Computed values

At the HSE06 on r2SCAN geometries level, an In atom (bonded to 7 O; 3.19 Å from the defect) at interstitial H (charge -1; as H on metal; nearest metals In at 1.8 Å, In at 2.1 Å, In at 2.8 Å, Ga at 3.1 Å and In at 3.2 Å) in amorphous In-Ga-Zn oxide (In:Ga:Zn = 2:1:1) (remark: such values missed their lab check, which had only other elements; a learned potential made the glass; usually not the lowest form at this charge) shows a quadrupole coupling constant C_Q of ¹¹⁵In of -271 MHz. At the HSE06 on r2SCAN geometries level, an In atom (bonded to 5 O and 1 H; to 6 O without the defect; 2.28 Å from the defect) at an O vacancy holding two H (charge +2; as one H on metal and a hydroxyl; the missing O was bonded to 4 In; nearest metals In at 2.1 Å, In at 2.3 Å, In at 2.3 Å, In at 2.6 Å and Ga at 3.5 Å) in a-In–Ga–Zn–O with cation ratio In:Ga:Zn = 3:1:2 (remark: such values missed their lab check, which had only other elements; a learned potential made the glass) shows a quadrupole coupling constant C_Q of ¹¹⁵In of -155 MHz. According to HSE06 on r2SCAN geometries, an In atom (bonded to 5 O; to 4 O without the defect; 2.12 Å from the defect) at an O vacancy (charge +2; the missing O was bonded to 1 In and 2 Ga; nearest metals Ga at 2.1 Å, In at 2.1 Å, Ga at 2.6 Å, Ga at 3.0 Å and In at 3.5 Å) in a-In–Ga–Zn–O with cation ratio In:Ga:Zn = 1:4:1 (remark: such values missed their lab check, which had only other elements; a learned potential made the glass) has a quadrupole coupling constant C_Q of ¹¹⁵In of 115 MHz. At the r2SCAN meta-GGA level, an In atom (bonded to 5 O at 2.05 to 2.27 Å) in amorphous In-Zn-O with In:Zn = 2:1 (quenched, defect-free, sample ID 3) (remark: such values missed their lab check, which had only other elements; a learned potential made the glass) shows a quadrupole coupling constant C_Q of ¹¹⁵In of -211 MHz and an electric-field-gradient (EFG) asymmetry η of 0.70. According to r2SCAN meta-GGA, an In atom (bonded to 6 O at 2.17 to 2.49 Å) in amorphous In-Zn-O with In:Zn = 5:1 (quenched, defect-free, sample ID 3) (remark: such values missed their lab check, which had only other elements; a learned potential made the glass) has a quadrupole coupling constant C_Q of ¹¹⁵In of 204 MHz and an electric-field-gradient (EFG) asymmetry η of 0.64. According to HSE06 on r2SCAN geometries, an In atom (bonded to 6 O at 2.10 to 2.28 Å) in a-In–Ga–Zn–O with cation ratio In:Ga:Zn = 4:1:1 (quenched, defect-free, sample ID 7) (remark: such values missed their lab check, which had only other elements; a learned potential made the glass) has a quadrupole coupling constant C_Q of ¹¹⁵In of -259 MHz. At the r2SCAN meta-GGA level, an In atom (neighbours O at 2.05, 2.17, 2.26 and 2.31 Å; H at 1.75 Å; nearest metal Ga at 2.92 Å; 1.75 Å from the defect) at an O vacancy holding one H (charge -1; as H on metal; the missing O was bonded to 2 In and 1 Ga; nearest metals Zn at 1.6 Å, Ga at 1.7 Å, In at 2.3 Å, In at 2.5 Å and In at 3.7 Å) in a-In–Ga–Zn–O with cation ratio In:Ga:Zn = 1:2:1 (remark: such values missed their lab check, which had only other elements; a learned potential made the glass; metals trap two of the electrons, and in HSE06 such forms are almost never as stable as charge +1) shows a quadrupole coupling constant C_Q of ¹¹⁵In of -413 MHz and an electric-field-gradient (EFG) asymmetry η of 0.70. At the r2SCAN meta-GGA level, an In atom (bonded to 6 O at 2.09 to 2.58 Å) in a-In–Ga–Zn–O with cation ratio In:Ga:Zn = 3:1:1 (quenched, defect-free, sample ID 8) (remark: such values missed their lab check, which had only other elements; a learned potential made the glass) shows a quadrupole coupling constant C_Q of ¹¹⁵In of 162 MHz and an electric-field-gradient (EFG) asymmetry η of 0.12. At the HSE06 on r2SCAN geometries level, an In atom (bonded to 5 O; 3.36 Å from the defect) at an O vacancy (charge +2; the missing O was bonded to 2 Ga and 2 Zn; nearest metals Ga at 1.7 Å, Zn at 2.1 Å, Ga at 2.5 Å, Zn at 2.7 Å and Ga at 3.1 Å) in amorphous InGaZnO4 with a low mass density of 4.75 g cm⁻³ (remark: such values missed their lab check, which had only other elements; a learned potential made the glass; includes a lasting rearrangement of the glass) shows a quadrupole coupling constant C_Q of ¹¹⁵In of -442 MHz. At the LAK on r2SCAN geometries level, an In atom (bonded to 5 O; 3.99 Å from the defect) at an O vacancy (charge 0; the missing O was bonded to 4 In; nearest metals In at 2.0 Å, In at 2.2 Å, In at 2.5 Å, In at 2.5 Å and In at 3.4 Å) in amorphous In2O3 (remark: such values missed their lab check, which had only other elements; a learned potential made the glass; it may ionize in a larger cell) shows a quadrupole coupling constant C_Q of ¹¹⁵In of -247 MHz. At the LAK on r2SCAN geometries level, an In atom (neighbours O at 2.14, 2.18, 2.18, 2.19 and 2.25 Å; H at 1.95 Å; nearest metal Zn at 3.06 Å; 1.95 Å from the defect) at an O vacancy holding one H (charge +1; as H on metal; the missing O was bonded to 3 In and 1 Zn; nearest metals In at 2.0 Å, In at 2.1 Å, Zn at 2.5 Å, In at 2.6 Å and Zn at 3.2 Å) in a-In–Ga–Zn–O with cation ratio In:Ga:Zn = 2:1:3 (remark: such values missed their lab check, which had only other elements; a learned potential made the glass) shows a quadrupole coupling constant C_Q of ¹¹⁵In of 102 MHz and an electric-field-gradient (EFG) asymmetry η of 0.51. At the LAK on r2SCAN geometries level, an In atom (bonded to 5 O; 3.94 Å from the defect) at an O vacancy (charge +2; the missing O was bonded to 1 In, 1 Ga and 2 Zn; nearest metals Ga at 2.0 Å, Zn at 2.1 Å, Zn at 2.5 Å, In at 2.7 Å and Ga at 3.5 Å) in a-In–Ga–Zn–O with cation ratio In:Ga:Zn = 1:3:2 (remark: such values missed their lab check, which had only other elements; a learned potential made the glass; includes a lasting rearrangement of the glass) shows a quadrupole coupling constant C_Q of ¹¹⁵In of 199 MHz. At the HSE06 on r2SCAN geometries level, an In atom (bonded to 6 O at 2.06 to 2.29 Å) in a-In–Ga–Zn–O with cation ratio In:Ga:Zn = 3:2:1 (quenched, defect-free, sample ID 7) (remark: such values missed their lab check, which had only other elements; a learned potential made the glass) shows a quadrupole coupling constant C_Q of ¹¹⁵In of -185 MHz. At the HSE06 on r2SCAN geometries level, an In atom (bonded to 6 O; 3.90 Å from the defect) at an O vacancy (charge +2; the missing O was bonded to 2 In and 2 Zn; nearest metals Zn at 2.3 Å, In at 2.3 Å, In at 2.3 Å, Zn at 2.8 Å and Zn at 3.2 Å) in a-In–Ga–Zn–O with cation ratio In:Ga:Zn = 1:1:2 (remark: such values missed their lab check, which had only other elements; a learned potential made the glass) shows a quadrupole coupling constant C_Q of ¹¹⁵In of -189 MHz. At the r2SCAN meta-GGA level, an In atom (bonded to 5 O; 2.95 Å from the defect) at interstitial H (charge +1; as a hydroxyl; nearest metals Ga at 2.2 Å, Ga at 2.5 Å, In at 2.7 Å, In at 2.8 Å and Ga at 2.8 Å) in amorphous In-Ga-O with In:Ga = 2:1 (remark: such values missed their lab check, which had only other elements; a learned potential made the glass) shows a quadrupole coupling constant C_Q of ¹¹⁵In of -131 MHz and an electric-field-gradient (EFG) asymmetry η of 0.38. At the HSE06 on r2SCAN geometries level, an In atom (bonded to 5 O and 1 H; to 6 O without the defect; 2.20 Å from the defect) at an O vacancy holding one H (charge +1; as H on metal; the missing O was bonded to 1 In and 3 Zn; nearest metals Zn at 1.7 Å, Zn at 2.2 Å, In at 2.2 Å, Zn at 2.5 Å and Zn at 3.2 Å) in amorphous In-Zn oxide (In:Zn = 1:3) (remark: such values missed their lab check, which had only other elements; a learned potential made the glass; the sign means little, as η is near 1) shows a quadrupole coupling constant C_Q of ¹¹⁵In of 236 MHz. According to HSE06 on r2SCAN geometries, an In atom (bonded to 6 O at 2.03 to 2.27 Å) in a-In–Ga–Zn–O with cation ratio In:Ga:Zn = 10:1:1 (quenched, defect-free, sample ID 7) (remark: such values missed their lab check, which had only other elements; a learned potential made the glass) has a quadrupole coupling constant C_Q of ¹¹⁵In of -106 MHz. According to LAK on r2SCAN geometries, an In atom (bonded to 5 O; to 4 O without the defect; 3.88 Å from the defect) at an O vacancy holding two H (charge 0; as two H on metals; the missing O was bonded to 2 In and 2 Ga; nearest metals Ga at 1.8 Å, In at 2.3 Å, Ga at 2.5 Å, In at 2.6 Å and Ga at 3.5 Å) in amorphous In-Ga-O with In:Ga = 3:1 (remark: such values missed their lab check, which had only other elements; a learned potential made the glass) has a quadrupole coupling constant C_Q of ¹¹⁵In of -300 MHz. According to HSE06 on r2SCAN geometries, an In atom (bonded to 6 O; 3.33 Å from the defect) at an O vacancy holding one H (charge +1; as H on metal; the missing O was bonded to 2 In and 2 Zn; nearest metals Zn at 1.9 Å, In at 2.1 Å, In at 2.2 Å, Zn at 2.3 Å and Zn at 3.0 Å) in amorphous In-Zn-O with In:Zn = 1:1 (remark: such values missed their lab check, which had only other elements; a learned potential made the glass) has a quadrupole coupling constant C_Q of ¹¹⁵In of 252 MHz. According to LAK on r2SCAN geometries, an In atom (neighbours O at 2.11, 2.11, 2.14 and 2.19 Å; H at 1.88 Å; nearest metal Zn at 2.88 Å; 1.88 Å from the defect) at interstitial H (charge -1; as H on metal; nearest metals In at 1.9 Å, Zn at 2.0 Å, In at 2.2 Å, In at 3.2 Å and In at 3.2 Å) in amorphous In-Zn-O with In:Zn = 1:2 (remark: such values missed their lab check, which had only other elements; a learned potential made the glass; usually not the lowest form at this charge) has a quadrupole coupling constant C_Q of ¹¹⁵In of 245 MHz and an electric-field-gradient (EFG) asymmetry η of 0.55. According to HSE06 on r2SCAN geometries, an In atom (with a share of the trapped electrons; neighbours O at 2.06, 2.15 and 2.33 Å; nearest metal Zn at 2.61 Å; 5.18 Å from the defect) at interstitial H (charge -1; as a hydroxyl; nearest metals Zn at 2.3 Å, Zn at 2.3 Å, Zn at 2.5 Å, Zn at 2.5 Å and In at 2.6 Å) in amorphous In-Zn-O with In:Zn = 1:5 (remark: such values missed their lab check, which had only other elements; a learned potential made the glass; it may ionize in a larger cell; metals trap two of the electrons, and in HSE06 such forms are almost never as stable as charge +1) has a quadrupole coupling constant C_Q of ¹¹⁵In of -400 MHz and an electric-field-gradient (EFG) asymmetry η of 0.55. At the HSE06 on r2SCAN geometries level, an In atom (bonded to 6 O; 3.74 Å from the defect) at interstitial H (charge +1; as a hydroxyl; nearest metals Zn at 2.4 Å, Zn at 2.5 Å, Zn at 2.5 Å, Zn at 2.7 Å and In at 3.2 Å) in a-In–Ga–Zn–O with cation ratio In:Ga:Zn = 1:1:4 (remark: such values missed their lab check, which had only other elements; a learned potential made the glass) shows a quadrupole coupling constant C_Q of ¹¹⁵In of 45 MHz. According to HSE06 on r2SCAN geometries, an In atom (bonded to 5 O at 2.10 to 2.18 Å) in a-In–Ga–Zn–O with cation ratio In:Ga:Zn = 1:3:6 (quenched, defect-free, sample ID 5) (remark: such values missed their lab check, which had only other elements; a learned potential made the glass) has a quadrupole coupling constant C_Q of ¹¹⁵In of 348 MHz. At the HSE06 on r2SCAN geometries level, an In atom (bonded to 5 O; 3.99 Å from the defect) at an O vacancy holding two H (charge 0; as two H on metals; the missing O was bonded to 4 Zn; nearest metals Zn at 1.9 Å, Zn at 1.9 Å, Zn at 1.9 Å, Zn at 2.2 Å and Ga at 3.5 Å) in a-In–Ga–Zn–O with cation ratio In:Ga:Zn = 5:1:6 (remark: such values missed their lab check, which had only other elements; a learned potential made the glass) shows a quadrupole coupling constant C_Q of ¹¹⁵In of 219 MHz. According to r2SCAN meta-GGA, an In atom (bonded to 5 O at 2.05 to 2.11 Å) in amorphous In-Ga-Zn oxide (In:Ga:Zn = 2:3:1) (defect-free, quenched sample 6) (remark: such values missed their lab check, which had only other elements; a learned potential made the glass) has a quadrupole coupling constant C_Q of ¹¹⁵In of 201 MHz and an electric-field-gradient (EFG) asymmetry η of 0.46. According to HSE06 on r2SCAN geometries, an In atom (with a share of the trapped electrons; neighbours O at 2.03, 2.16 and 2.19 Å; nearest metal Zn at 2.69 Å; 1.64 Å from the defect) at an O vacancy with one H 3.5 Å away (charge -1; as H on metal; the missing O was bonded to 2 In and 1 Zn; the metals nearest to the vacant site are In at 1.6 Å, Zn at 1.7 Å, Zn at 1.8 Å, In at 3.6 Å and Zn at 4.0 Å) in amorphous In-Ga-Zn oxide (In:Ga:Zn = 2:1:2) (remark: such values missed their lab check, which had only other elements; a learned potential made the glass; metals trap two of the electrons, and in HSE06 such forms are almost never as stable as charge +1) has a quadrupole coupling constant C_Q of ¹¹⁵In of -383 MHz and an electric-field-gradient (EFG) asymmetry η of 0.53. According to r2SCAN meta-GGA, an In atom (bonded to 5 O; 3.87 Å from the defect) at interstitial H (charge -1; as H on metal; nearest metals Zn at 1.7 Å, In at 1.9 Å, Zn at 2.5 Å, Ga at 2.9 Å and In at 3.2 Å) in a-In–Ga–Zn–O with cation ratio In:Ga:Zn = 5:1:3 (remark: such values missed their lab check, which had only other elements; a learned potential made the glass; usually not the lowest form at this charge) has a quadrupole coupling constant C_Q of ¹¹⁵In of 247 MHz and an electric-field-gradient (EFG) asymmetry η of 0.69. At the LAK on r2SCAN geometries level, an In atom (with a share of the trapped electrons; neighbours O at 2.11, 2.12 and 2.13 Å; nearest metal Ga at 2.62 Å; 5.15 Å from the defect) at an O vacancy holding one H (charge -1; as H on metal; the missing O was bonded to 3 Ga; nearest metals Ga at 1.8 Å, Ga at 1.8 Å, Ga at 2.6 Å, Ga at 3.4 Å and Ga at 3.5 Å) in amorphous In-Ga oxide (In:Ga = 1:5) (remark: such values missed their lab check, which had only other elements; a learned potential made the glass; metals trap two of the electrons, and in HSE06 such forms are almost never as stable as charge +1; includes a lasting rearrangement of the glass) shows a quadrupole coupling constant C_Q of ¹¹⁵In of -294 MHz and an electric-field-gradient (EFG) asymmetry η of 0.36.